DFT results

According to DFT-PBEsol, C at the N site in amorphous HfO2 and amorphous SiO2 between TiN(001) electrodes with 1.7 additional O per nm² (in the electrode's outer plane at interface 1 (with the amorphous HfO2), at a site bonded to 5 Ti, 8.6×10¹³ per cm²) (remark: one site in one model) has a Bader effective charge of the C atom (negative = electrons gained) of -1.62 e.

According to DFT-r2SCAN, a C_Mg center in cubic MgZn3Se4 (P-43m) (ordered alloy) (remark: this charge state isn't settled) has a Q_Bader(C), q = -2 of -0.86 e.

At the DFT-r2SCAN level, C on Al's site in α-AlF3 (R-3c) shows a Q_Bader(C), q = -4 of -0.92 e.